Calculated properties

r2SCAN+rVV10 predicts that triclinic Cs2Tl4SbF9 (P1) has a calculated density of 6.78 g cm⁻³, an E_hull (compound itself excluded from the hull) of 51 meV atom⁻¹ and a cohesive energy of 3.70 eV per atom.
r2SCAN+rVV10 predicts that orthorhombic LiFeN (Pnma) has a magnetic moment of 0.00 Bohr magnetons per atom.
HSE predicts that hexagonal barium hydride (BaH2) (P63/mmc) has a theoretical bandgap of 2.72 eV.
r2SCAN+rVV10 gives tetragonal RbIn2Cl2F5 (I4/mmm) a calculated density of 3.97 g cm⁻³, an E_hull (compound itself excluded from the hull) of 83 meV atom⁻¹ and a cohesive energy of 3.81 eV per atom.
r²SCAN gives orthorhombic LiSrSb (Pnma) a bulk modulus B_0 of 36 GPa.
r²SCAN predicts that cubic LaCu3Ni4O12 (Im-3) has a magnetic moment of 0.20 Bohr magnetons per atom.
r²SCAN predicts that cubic Rb2HgPdF6 (Fm-3m) has a calculated density of 5.68 g cm⁻³, an E_hull (compound itself excluded from the hull) of 18 meV atom⁻¹ and a cohesive energy of 3.27 eV per atom.
r²SCAN predicts that hexagonal FeNiSi (P63/mmc) has a highest magnetic moment on any atom of 2.54 μ_B, a magnetic polarization J of 0.00 T, a modulus of the electron spin polarization P(E_F) of 0.0 % and an energy change from FM to the most stable non-FM ordering of -41 meV per magnetic atom.
r²SCAN gives trigonal K2Fe4O7 (P-31m) a heat of formation of -1.76 eV per atom.
r²SCAN predicts that LiCaIr (Pnma) has a heat of formation of -0.08 eV per atom.
r2SCAN+U predicts that orthorhombic Sr3LaCo2O8 (Amm2) has a magnetic moment of 0.00 Bohr magnetons per atom. Experiment gives La0.5Sr1.5CoO4 (alloy, K2NiF4 type, I4/mmm) a saturation moment per atom of 0.071 μB (0 K).
HSE predicts that orthorhombic TlHgSbTe3 (Cmc21) has a theoretical bandgap of 0.72 eV.
r²SCAN predicts that SmAu4Cd2 (I4/mmm) has a cell volume per atom of 20.2 Å³/atom.
optB86b-vdW gives BiBO3 (R3m) a heat of formation of -1.94 eV per atom.
r²SCAN gives tetragonal KMnOF2 (I4/mcm) a magnetic moment of 0.00 Bohr magnetons per atom.
r2SCAN+D4 predicts that triclinic CH3NH3Br2 (P-1) has a calculated density of 2.29 g cm⁻³ and an E_hull (compound itself excluded from the hull) of 73 meV atom⁻¹.
derived from G₀W₀@HSE06 predicts that orthorhombic KLuZnSe3 (Cmcm) has a G0W0 correction to the HSE06 band gap of 0.90 eV.
r2SCAN+D4 predicts that monoclinic PO2Cl3 (Pc) has a magnetic moment of 0.00 Bohr magnetons per atom.
r2SCAN+rVV10 predicts that K2Pt (P63/mmc) has a calculated density of 5.28 g cm⁻³, an E_hull (compound itself excluded from the hull) of 173 meV atom⁻¹ and a cohesive energy of 2.62 eV per atom.
GGA-PBE gives orthorhombic TaW2Co3P3 (Amm2) a magnetic moment of 0.00 Bohr magnetons per atom.
HSE predicts that orthorhombic BeSiO3 (Pbcm) has a theoretical bandgap of 7.54 eV.
r²SCAN predicts that Hf3BN (P21/m) has a calculated density of 12.90 g cm⁻³, an E_hull (compound itself excluded from the hull) of -9 meV atom⁻¹ and a N(E_F) of 0.48 per eV per atom.
r²SCAN gives orthorhombic TmAgSe2 (P212121) (remark: 4f levels left out) a theoretical bandgap of 1.60 eV.
GGA-PBE predicts that tetragonal Fe2MoO6 (I4/mmm) has a highest magnetic moment on any atom of 3.13 μ_B, a magnetic polarization J of 0.00 T and an energy change from FM to the most stable non-FM ordering of -586.6 meV per magnetic atom.